1. monoclinic NiP<sub>4</sub> (P2<sub>1</sub>/c, #14): DFT-r2SCAN shear modulus μ 59 GPa, Young's modulus E 149 GPa